First-principles data

| Formula | Theory | Remark | Result |
|---|---|---|---|
| trigonal Co<sub>2</sub>AlSi<sub>2</sub>(01-11) grown on fcc Cu(100), fit 3 | r2SCAN+rVV10 | - | work per unit area to separate the interface into two free surfaces 2.87 J/m^2; closest atomic contact across the interface 2.21 Å; work function of Co<sub>2</sub>AlSi<sub>2</sub> minus that of Cu 0.0320 eV |
| cubic BaZrO<sub>3</sub>(110) grown on tetragonal Th<sub>2</sub>N<sub>2</sub>Te(103) | r2SCAN+rVV10 | - | work per unit area to separate the interface into two free surfaces 1.66 J/m^2; closest atomic contact across the interface 2.16 Å; interfacial dipole -0.219 eV |
| orthorhombic Pd<sub>2</sub>B(010) grown on zircon-type HfSiO<sub>4</sub>(110) | r2SCAN+rVV10 | - | closest atomic contact across the interface 1.45 Å; interfacial dipole 0.223 eV |
| HfO<sub>2</sub> with a NiTa metal gate | r2SCAN with HSE06 band edges | a learned potential made the glass; doubtful | p-type Schottky barrier 4.00 eV |